First-principles data

ZnLa2Ca [P4mm] by PBEsol => formation energy -0.1 eV per atom
ordered Mg0.25Cd0.75Po [I-42m], In_Mg center, 1 of 4 replaced by GAM (remark: doubtful) => substitution energy 0.2 eV
AgMgBa (001) surface [Pnma], 17.9 Å thin film by HSE12s => calculated band gap 0.0 eV
Ag2BeGeSe4 [I-4], As_Se center, 1 of 16 replaced by r²SCAN+D3(BJ) => substitution energy 1.4 eV
LiGeBiTe3 [P3m1], V_Li^× center, 24-atom supercell, referenced to the pure elements by BEEF-vdW (remark: doubtful: it includes the strain energy of another functional's geometry) => formation energy 1.7 eV
IrMoO5 [Amm2], Ta substituting for Ir, 1 in 4 by MS-PBEl (remark: doubtful: it includes the strain energy of another functional's geometry) => substitution energy -7.7 eV
Ru3TiSc2Si3 [Cm], Ni_Si center (next to 3 Ru, 4 Sc and 2 Ti), 1 of 9 replaced by PBEsol (remark: doubtful: it relaxed to a cell whose proportions differ from the given one's by over 8%) => density of states within about 0.4 eV of the Fermi level 0.396 states/eV per atom
AlZn4Pt2Si, thin (11-20)-oriented layer, about 10 Å thick, orientation given in the ordered crystal's axes, with nickel in place of the outermost platinum by PBEsol => mean distance to the nearest neighbour 2.429 Å, height between the outermost atoms 8.566 Å, distance from a replaced site to the nearest atom of the rest of the film 2.173 Å
VTi2HfSi8 [P1], neutral vanadium on the Si site (next to 2 Hf, 2 Si and 4 Ti), periodic cell with 36 atoms by HSE06 => density of states within about 0.4 eV of the Fermi level 0.270 states/eV per atom
Pd8Au2Te [C2/m], (100) surface, 13.7 Å film by r²SCAN+SOC (remark: doubtful: it includes the strain energy of another functional's geometry) => surface energy 1.6 J/m²
Ga6In6As11P [Amm2] by PBEsol => volume 26 Å³ per atom
GaInB2As4 (010) surface [P1], 5.5 Å thin film by HSE06 => calculated smallest direct gap 0.478 eV
NbAgCs2S4 (010) surface [Fddd], 17.6 Å thin film by r2SCAN => electron affinity 3.0 eV
TaPtGe [Pnma] by LAK => calculated band gap 0.0 eV
BaSe2O5 [C2/c] by r²SCAN+D3(BJ) => lattice constant a 14.77 Å, lattice constant b 4.831 Å, lattice constant c 9.239 Å
Al2ZnPtCa [I4mm], Mg_Zn center, 1 of 9 replaced by r2SCAN => substitution energy 0.8 eV
Ta5MoSi8 [Amm2] by PBEsol => density of states within about 0.4 eV of the Fermi level 0.431 states/eV per atom, energy of mixing from Mo3Si4 and Ta3Si4 in the I4/mmm structure 1.725 meV/atom
L10 CuAu, Pt_Cu center, 1 of 16 replaced by LDA => density of states within about 0.4 eV of the Fermi level 0.289 states/eV per atom
Mg2TaAlB8 [P6/mmm], neutral Mg-on-Al antisite, 48-atom cell by SCAN => density of states within about 0.4 eV of the Fermi level 0.157 states/eV per atom
LiCrSe2 [P-3m1], (11-20) surface, 10.9 Å film by HSE06 => surface energy 0.8 J/m²
RhPdCu6 [P4/mmm], neutral Cu vacancy (next to 8 Cu and 4 Rh), 32-atom cell by HSE06 => density of states within about 0.4 eV of the Fermi level 0.372 states/eV per atom
Ag2Pd7 [P-31m] by EAM (force field) => lowest optical phonon at the zone centre (negative if imaginary) 68.47 cm⁻¹
Ta6W5Co [Immm] by EAM (force field) => bulk modulus 217 GPa
GaSc2AlN4 [P2/m] by rev-vdW-DF2 => volume 10 Å³ per atom